Calculated properties

When neutral V_As in Ga2InN2As [P3m1] (cell size N_atoms = 24) is calculated with HSE06, the density of states within about 0.4 eV of the Fermi level is 0.147 states/eV per atom.
When neutral Mg_Al in ordered MgGa0.5Al1.5O4 [R3m] (56-atom supercell, referenced to the pure elements) is calculated with r²SCAN+D3(BJ)-ATM (remark: doubtful: the cell isn't fully relaxed), the defect formation energy is 3.87 eV.
We ran HSE06 on the (010) surface of Sr2CaIn2As4 [C2/m] (8.5 Å film) and found that its calculated smallest direct gap is 0.350 eV.
We ran r2SCAN on Li_Cu (next to 4 Co and 8 Cu) in Cu3AgCo3 [I4mm] (site fraction 1/15) and found that its lattice constant a is 2.603 Å, its lattice constant c is 25.01 Å, its mean distance from the doped site to its 12 nearest neighbours is 2.563 Å and its change in volume per atom is 0.117 %.
When a (100) slab of VZnAgO4 [I-4] (12.6 Å thick layer) is calculated with HSE06, the calculated band gap is 3.80 eV.
When Mo_Zr in In3Zn3Zr2 [Pmmm] (site fraction 1/8) is calculated with LDA, the density of states within about 0.4 eV of the Fermi level is 0.311 states/eV per atom.
When P_S (site 2 of 3) in In2S3 [Pbam] (site fraction 1/24) is calculated with r²SCAN+D3(BJ), the substitution energy is 2.11 eV.
When the (110) surface of YZr2Ga [Cmcm] (8.3 Å film) is calculated with r2SCAN, the surface energy is 1.57 J/m2.
We ran PBEsol on neutral V_Mo in Mo2Si3C5 [Cm] (cell size N_atoms = 30) (remark: doubtful: the average over energy may be far from the value at the Fermi level itself, and can even change the other way) and found that its density of states within about 0.4 eV of the Fermi level is 0.399 states/eV per atom.
We ran PBEsol on V4AuCuC2 [P-6m2] and found that its energy of formation is -0.36 eV/atom.
When a (001) slab of CuPt [I4_1/amd] (3.8 Å thick layer) is calculated with r²SCAN+SOC, the density of states within about 0.2 eV of the Fermi level is 0.866 states/eV per atom.
We ran r²SCAN+SOC on a (010) slab of V2Sc2O7 [C2/m] (4.4 Å thick layer) and found that its largest spin moment on one atom is 0.985 μB and its largest orbital moment on one atom, in size is 0.010 μB.
We ran PBEsol on a (100) slab of Ni2TbP2 [I4/mmm] (3.8 Å thick layer) and found that its surface energy is 1.74 J/m2.
We ran rVV10 on a 2D sheet of TeSe2 [R-3m] (5 layers thick) and found that its ionization energy is 5.64 eV.
When ZrSc2YSb2 [I4mm] is calculated with r2SCAN, the density of states within about 0.4 eV of the Fermi level is 0.937 states/eV per atom.
We ran r²SCAN+D3(BJ) on a 2D sheet of WSSe [Pm] (1-layer-thick film) and found that its mean electron mass is 0.35 m_e.
We ran HSE06 on the (010) surface of Sn2GeSi [Pm] (10.6 Å film, hydrogen-capped) (remark: doubtful: it includes the strain energy of another functional's geometry) and found that its surface energy relative to the bulk and H2 molecules is 0.231 J/m².
When the (110) surface of Hg2SeTe [I-42d] (6.7 Å film) is calculated with r2SCAN, the electron affinity is 4.35 eV.
When AuPt2Te3 [P-3m1] is calculated with WC, the density of states within about 0.4 eV of the Fermi level is 0.387 states/eV per atom.
We ran optB88-vdW on a sheet of Ta2WMoO11 [R3m] (1 layer) (remark: doubtful) and found that its electron affinity is 6.10 eV.
When a (100) slab of Cu4Ni4Pt [I4/mmm] (11.4 Å thick layer) is calculated with HSE06 (remark: doubtful: a missing or small moment may come from starting with too little spin, or none), the work function is 4.32 eV.
We ran PBEsol on W substituting for Mo (next to 9 Ge) in TaMo3Ge7Si [Pm] (1 in 6) and found that its substitution energy is 0.57 eV.
We ran HSE06 on neutral V_Ru (next to 8 Ti) in GaRu3Ti2 [P4/mmm] (24-atom supercell, referenced to the pure elements) (remark: doubtful: it includes the strain energy of another functional's geometry) and found that its defect formation energy is 3.86 eV.
When Si2CGe [C2] is calculated with r2SCAN, the volume is 14.9 Å³/atom.